{"compound": "La6GeAs3S2", "space_group": "No. 2", "system": "neutral interstitial germanium (Ge_i), 36-atom cell, from the pure elements", "method": "DFT-r2SCAN", "formation energy [eV]": 1.58}
{"compound": "SnZr2La(001) surface", "space_group": "No. 63", "system": "6.6 Å film", "method": "DFT-r2SCAN", "density of states within about 0.2 eV of the Fermi level [states/eV per atom]": 1.274}
{"compound": "PdP2S6", "space_group": "C2", "method": "PET-MAD-S 1.6+D3(BJ) (machine-learned potential)", "volume [Å³ per atom]": 20.6}
{"compound": "orthorhombic-II HfO2", "system": "substitutional lutetium on the hafnium site (LuHf), 1 in 8", "method": "r2SCAN+rVV10", "substitution energy [eV]": 2.47}
{"compound": "GaAuZr4", "space_group": "No. 124", "system": "neutral antisite zirconium on the gold sublattice (ZrAu), 24-atom cell, from the pure elements", "method": "OFR2", "remark": "doubtful: it includes the strain energy of another functional's geometry", "formation energy [eV]": 1.52}
{"compound": "Sn2YLa", "space_group": "No. 6", "method": "MACE-MPA-0 (machine-learned potential)", "volume [Å³ per atom]": 30.1}
{"compound": "LiCl(101) surface", "space_group": "No. 136", "system": "10.1 Å film", "method": "DFT-PBEsol", "electron affinity [eV]": 1.74}
{"compound": "Al6PAs4Sb", "space_group": "No. 6", "method": "HSE12", "computed widest gap near the Fermi level [eV]": 1.728, "computed gap between filled and empty levels [eV]": 1.728}
{"compound": "PdRuSi4", "space_group": "No. 166", "system": "neutral nitrogen at an interstitial site (N_i), 24-atom cell, from the pure elements", "method": "DFT-PBEsol", "formation energy [eV]": 0.12}
{"compound": "Nb2ZrHfN4", "space_group": "No. 156", "system": "substitutional bismuth on the niobium site (BiNb) (site 1 of 2), 1 in 8", "method": "DFT-HSE06", "substitution energy [eV]": 6.87}
{"compound": "Zr2ScMg(110) surface", "space_group": "No. 25", "system": "7.7 Å film", "method": "HISS", "work function [eV]": 4.00}
{"compound": "TlLiKSb", "space_group": "No. 160", "method": "rSCAN", "hole mass (harmonic mean over directions) [m_e]": 0.432}
{"compound": "AgYS2(100) surface", "space_group": "No. 5", "system": "6.6 Å film", "method": "r2SCAN+D3(BJ)-ATM", "surface energy [J/m²]": 0.71}
{"compound": "Sn2ZnMg3O8", "space_group": "No. 44", "system": "neutral antisite zinc on the tin sublattice (ZnSn), 28-atom cell, from the pure elements", "method": "DFT (LDA)", "remark": "doubtful: it includes the strain energy of another functional's geometry", "formation energy [eV]": 4.63}
{"compound": "Li2ReO3", "space_group": "R-3c", "system": "neutral Li interstitial, 48-atom cell", "method": "r2SCAN+D3(BJ)", "remark": "doubtful", "density of states within about 0.4 eV of the Fermi level [states/eV per atom]": 0.137, "spin polarisation near the Fermi level [%]": -60.49, "net spin moment of the cell [μB]": 17, "largest spin moment on one atom [μB]": 1.681}
{"compound": "ZnHfMg(100) surface", "space_group": "No. 129", "system": "9.6 Å film", "method": "rev-vdW-DF2", "work function [eV]": 3.74}
{"compound": "Pd8SbP2(100) surface", "space_group": "No. 12", "system": "7.1 Å film", "method": "DFT-r2SCAN", "work function [eV]": 4.67}
{"compound": "MgRuIrGe", "space_group": "F-43m", "system": "Ca substituting for Mg, 1 in 8", "method": "DFT-PBEsol", "remark": "doubtful", "substitution energy [eV]": 1.08}
{"compound": "AlYMgGe2", "space_group": "No. 156", "method": "HISS", "density of states within about 0.2 eV of the Fermi level [states/eV per atom]": 0.082}
{"compound": "In3Se2", "space_group": "R-3m", "system": "neutral Se-on-In antisite (next to 3 In and 3 Se), 35-atom cell, In-rich", "method": "DFT-r2SCAN", "formation energy [eV]": 1.48}
{"compound": "Al3Ag7", "space_group": "No. 25", "method": "DFT-PBEsol", "bulk modulus [GPa]": 110}
{"compound": "Ag2NaAsO4(100) surface", "space_group": "No. 121", "system": "7.4 Å film", "method": "MACE-MPA-0 (machine-learned potential)", "surface energy [J/m²]": 0.67}
{"compound": "Sn2ZrS6", "space_group": "No. 162", "system": "sheet, 2 layers", "method": "HISS+SOC", "mean electron effective mass [electron masses]": 0.40}
{"compound": "Ga2AgPtSr(100) surface", "space_group": "No. 129", "system": "4.4 Å film", "method": "DFT-PBEsol", "work function [eV]": 3.33}
{"compound": "MoNa4N2O2", "space_group": "No. 2", "system": "neutral oxygen monovacancy (VO) (4-fold site), 36-atom cell", "method": "DFT-PBEsol", "computed widest gap near the Fermi level [eV]": 1.591, "computed gap between filled and empty levels [eV]": 1.591}
{"compound": "lambda-MnO2", "system": "neutral manganese monovacancy (VMn), 24-atom cell, O-rich", "method": "r2SCAN+rVV10", "remark": "not the ground state", "formation energy [eV]": 3.76}
{"compound": "CaPS3", "system": "substitutional selenium on the phosphorus site (SeP) in a sheet, 1 in 6", "method": "DFT-PBEsol", "net spin moment of the cell [μB]": 1}
{"compound": "HgZnMg2SSe3", "space_group": "No. 6", "method": "DFT-PBEsol", "formation energy [eV per atom]": -0.85}
{"compound": "Y6N5F", "space_group": "C2/m", "method": "DFT-r2SCAN", "formation energy [eV per atom]": -2.13}
{"compound": "Hf6NiSe2", "space_group": "P-62m", "system": "(10-10) surface, 19.0 Å film", "method": "DFT-PBEsol", "work function [eV]": 3.81}
{"compound": "NbTa3TiC5", "space_group": "No. 8", "system": "neutral carbon monovacancy (VC) (next to 1 Nb and 5 Ta), 30-atom cell", "method": "DFT-HSE06", "density of states within about 0.4 eV of the Fermi level [states/eV per atom]": 0.245}
{"compound": "Ga2InP2Sb(010) surface", "space_group": "No. 8", "system": "6.2 Å film", "method": "r2SCAN+D4+SOC", "ionization potential [eV]": 5.31}